First-principles data

Within DFT (r2SCAN), Cl substituting for Ti at the (131) twin boundary in C54 TiSi2 (substituting on the most open Ti site, one solute atom per 0.73 nm², with a the shortest axis and c the longest) (remark: not checked against measurements; the solute relaxes over 1 Å off that site) is found to have a segregation energy relative to a substitutional site in bulk TiSi2 (negative = favorable segregation) of -0.76 eV.